According to HISS, the Sc-Cu-Ag compound Sc4Cu3Ag3 [Amm2] has a volume per atom of 18 Å³ per atom.
According to r2SCAN+D3(BJ)-ATM, V_Pt^{0} (site 2 of 3) in Sr-Pt-Ga-Al compound Sr2Pt4GaAl3 [P-4m2] (simulation box of 30 atoms) has a DOS near EF (about ±0.4 eV) of 0.424 states/eV per atom.
According to r2SCAN+rVV10, Ni substituting for Ir in Fe3Ir [P4/mmm] (1 in 8) has an energy of substitution of 0.5 eV.
At the TASK level, a 2D sheet of I2 S1 Sb2 Se1 [Pm] (number of layers: 3) shows an orientationally averaged effective hole mass (harmonic average) of 1.198 m₀.
According to r2SCAN, S_Se^{0} (site 3 of 3) in Cd5 S3 Se3 Zn1 [P3m1] (simulation box of 36 atoms) (remark: doubtful) has a calculated largest Eg near the Fermi energy of 1.173 eV.
At the HSE06 level, Cd_In (next to 2 As and 2 Sb) in Al3 As4 In3 Sb2 [P2] (substituted fraction x = 1/6) shows a calculated largest Eg near the Fermi energy of 0.789 eV and a calculated HOMO-LUMO energy gap ΔEHL of 0.000 eV.
According to HSE06, the (001) surface plane of Fe-Rh-Al compound FeRh2Al8 [Immm] (10.7-Å-thick slab) (remark: not the ground state) has a vacuum work function of 4.6 eV.
At the HSE03 level, the (110) surface plane of Mn-Rh-Ni-Ga compound MnRhNiGa [F-43m] (6.2-Å-thick slab) (remark: doubtful: it includes the strain energy of another functional's geometry) shows a surface energy of 1.7 J/m^2.
According to DD-r2SCANH, potassium yttrium indium chloride (KYIn2Cl6) [R3] has a calculated largest Eg near the Fermi energy of 5.737 eV and a calculated HOMO-LUMO energy gap ΔEHL of 5.737 eV.
According to MACE-MPA-0 (machine-learned potential), a neutral Cu interstitial in Ge3Sb2SeTe5 [Cm] (33-atom cell, from the pure elements) (remark: doubtful: it includes the strain energy of another functional's geometry) has a formation enthalpy of 1.0 eV.
At the PBEsol level, Eu_Zn^{0} in Eu-Zn compound EuZn [P4/mmm] (simulation box of 32 atoms) shows a mean outward relaxation of the nearest neighbours around the defect of 0.156 Å and a max. displacement of host atoms of 0.163 Å.
At the PET-MAD-S 1.6 (machine-learned potential) level, the Ir-Pd compound Ir3Pd5 [Cmmm] shows a volume per atom of 15 Å³ per atom.